Compound	Space group	Case	Functional	Remark	Result
ZnCd2CaO4	Pm	Pm configuration, 62% heteroatomic pairs	HSE06@PBE	-	calculated band gap 2.07 eV
Ni4Co3Mn3	P4mm	-	PBE	-	volume 11.0 Å³/atom
CdZnMg4O6	Pm	(001) biaxial strain, ε = -1%	PBEsol	-	volume 9.9 Å³/atom
LuYO3	R32	-	MACE-MPA-0+D3(BJ) (machine-learned potential)	-	elastic constant C44 72.89 GPa; Poisson's ratio (Hill average) 0.298; longitudinal speed of sound in a polycrystal 5.716 km/s; transverse speed of sound in a polycrystal 3.065 km/s; elastic Debye temperature 422.9 K
platinum disulfide	-	2D slab, same cell size and shape as PtSe2	PBE	-	lowest optical phonon at the zone centre (negative if imaginary) 264.1 cm⁻¹
Ga5PAs4	I-4	(001) biaxial strain, ε = -1.5%	PBE	-	strain normal to the (001) plane 1.249 %
Nb2MoGe2Si4	Cm	-	PET-OMAD-S (machine-learned potential)	-	lowest optical phonon at the zone centre (negative if imaginary) 137.4 cm⁻¹
GaAlP2	P-4m2	P-4m2 configuration, 67% heteroatomic pairs	SevenNet-l3i5 (machine-learned potential)	-	energy relative to the P-4m2 order with 22% unlike pairs -0.934 meV/atom
FeCdTe3O8	C2	-	PBE+U	-	formation energy -1.55 eV/atom
Ca2Mg4PBi3	Cm	-	LDA	doubtful	lowest optical phonon at the zone centre (negative if imaginary) -103.0 cm⁻¹
Ge2SiN4	I-42d	+2% biaxial strain parallel to (001), zero out-of-plane strain	LDA	-	calculated band gap 2.20 eV
NbYCS	R3m	pressure: 1.5 GPa	r²SCAN+rVV10	-	calculated band gap 0.00 eV
HfSnSe4	P-3m1	+0.8% biaxial strain in the (0001) plane	PBE+D3(BJ)	-	lattice constant a 3.803 Å; lattice constant c 12.12 Å; density 6.705 g/cm³; mean distance to the nearest neighbour 2.702 Å; shortest distance from Sn to its first shell of neighbours 2.719 Å; longest distance from Sn to its first shell of neighbours 2.719 Å
TiNbSiGe	Pmmm	pressure: 5 GPa	PBE	-	calculated band gap 0.00 eV
GaSb3STe2Se3	Cm	-	MACE-MPA-0 (machine-learned potential)	doubtful: it includes the strain energy of another functional's geometry	formation energy -0.18 eV/atom
PbSi3C3Sn	P3m1	+1.6% biaxial strain in the (0001) plane	rev-vdW-DF2	-	calculated band gap 0.00 eV